formula, space group, system, method, CBM depth below vacuum [eV]
tetragonal NaLi2AgI4 (100), I-42m, 13.2 Å film, HSE06, 3.12